Calculated properties

Dissolved Al in W2C (P-31m, No. 162) (rich conditions defined by equilibrium with the elemental solids or by vacancy formation energies falling to zero, other intermetallic or compound phases disregarded) was studied in RPBE on r2SCAN geometries (remark: not checked against measurements), where its equilibrium activation energy for diffusion by the interstitial mechanism, relative to its most stable site (W-rich limit) equals 5.47 eV and its equilibrium activation energy for diffusion by the interstitial mechanism, relative to its most stable site (C-rich limit) equals 5.52 eV.
Within RPBE-D3//r2SCAN+rVV10, AlMe2Cl adsorbed on a free monolayer of MoS2 (coverage 0.72 per nm², intact) (remark: not checked against measurements; counts from the monomer, though the vapour can be largely dimers) is found to have a binding energy to the surface (negative if bound) of -0.62 eV.
The hydrogen-magnesium pair (H_i–Mg_Al) in α-Al2O3 (charge +2, spin 1, about C1 symmetry, nucleus: H with 1 O at 0.99 Å, part of the defect, 2.9 Å from the atom with the most spin) was studied in PBEsol on HSE06 geometries, where its isotropic component of the ¹H hyperfine tensor equals -0.41 MHz, its ¹H anisotropic hyperfine constant b (A∥ = a + 2b) equals 1.68 MHz and its atomic spin population (Voronoi partitioning) equals 0.001 electrons.
the 10-cation-layer free-standing (100) slab of α-PbO2-structured SnO2 (Pbcn) (orientation given in the axes of a 4.7 × 5.7 × 5.2 Å cell, both faces clean) was studied in r2SCAN+rVV10 (remark: not checked against measurements; the k-mesh can miss a band edge), where its two-surface average ionization energy (IE) equals 8.29 eV, its electron affinity averaged over both surfaces equals 6.70 eV and its calculated band gap E_g (counting any surface states) equals 1.60 eV.
Within r2SCAN-D4//ωB97X-D3(BJ), gaseous CF3CH2I (name: 1,1,1-trifluoro-2-iodoethane) (remark: this method's mean absolute error is over its lab check's limit) is found to have a vertical ionization potential of 9.81 eV.
Within r2SCAN+rVV10, the reaction MoO2Cl2 → MoO2Cl* + Cl* at a full inhibitor layer of HCOOH (bound by HCOOH → CHO2* + ½ H2; 7.2 per nm²) on pristine Mo(110) (in-plane cell area 1.54 nm²) (remark: not checked against measurements) is found to have a ΔE_rxn (separated reactants → adsorbed products) of 0.51 eV.
a shorted FeCAP made of (111)-oriented Pca21 Hf0.5Zr0.5O2 and Ru(0001) electrodes (6 cation planes thick, ordered alloy, at -1% biaxial strain, hcp Ru strained to fit the film, abrupt single-domain model, polarization counted from cubic fluorite) was studied in PBEsol on r2SCAN+rVV10 geometries (remark: the same calculation in r2SCAN+rVV10 missed its lab check; includes any change in the interface's bonding), where its ΔΦ_B for electrons (P away from electrode − P toward electrode) equals -0.20 eV.
HF-induced Si–Cl bond rupture in Si(OH)3-Cl in aqueous media (adduct-free direct pathway, 1 M etchant, 3 added explicit waters) was studied in PBE0-D3(BJ)/SMD//B3LYP-D4 (remark: this method missed its lab check), where its ΔG(separated reactants → reactant complex) at 25 °C equals 12.7 kJ mol⁻¹, its ΔG‡ relative to separated reactants (Si–F forming, Si–Cl breaking, 2 H transfers, 25 °C) equals 49.0 kJ mol⁻¹ and its relative Gibbs energy of the post-reaction complex (25 °C, separated reactants as zero) equals -35.1 kJ mol⁻¹.